Simulation summary

We ran r²SCAN + dilute-defect thermodynamics with r²SCAN vibrations on Al vacancy in Ni2Al3 (space group P-3m1) (site of multiplicity 2 and symmetry 3m.) (remark: this method missed its lab check on diffusion in compounds) and found that its log₁₀ of the thermal-equilibrium defect concentration per lattice site at 400 °C at exact stoichiometry is -22.1, its log10 c$_{eq}$ (per lattice site) at 400 °C, Al-rich by 0.2 at.% is -22.8 and its log10 c$_{eq}$ (per lattice site) at 400 °C, Ni-rich by 0.2 at.% is -20.9. When Ni in an interstitial position in polar orthorhombic HfO$_2$ (space group Pca2$_1$, no. 29) is calculated with HSE06 (remark: a lower state may be missing; this method missed its lab check on levels), the ZPL energy for electron capture by the +2 charge state is 3.35 eV, the E$_{rel}$ (e⁻ capture at q = +2) is 1.76 eV, the mean energy of the phonons coupled to electron capture by a center of charge +2 is 50 meV, the lower-bound Huang-Rhys factor for capture of an electron by the defect with charge +2 is 35.2, the classical barrier for nonradiative electron capture in the +2 charge state is 0.36 eV and the peak emission energy E$_{em}$ for electron capture at charge +2 (if radiative) is 1.59 eV. We ran PBE0-D3(BJ)//ωB97X-D3(BJ) on SeI⁺ formation from gas-phase SeHI (e⁻ + SeHI → SeI⁺ + H + 2e⁻) (remark: not checked against measurements) and found that its 0 K thermochemical threshold energy is 11.57 eV. When 0.463 at.% As-substituted Ge (Fd-3m, impurity density 2.0×10²⁰ cm⁻³) (periodic neutral impurities, r2SCAN lattice of the undoped host, spin-orbit coupling neglected, conduction band minimum taken at the L point) is calculated with TASK on r²SCAN geometries (remark: not checked against measurements), the ε$_F$ − ε$_c$ for rigid undoped-host bands at matched electron concentration is 0.199 eV and the rigid-band DOS at E$_F$ of the host at the same n-type carrier concentration is 1.6e+21 per eV per cm³.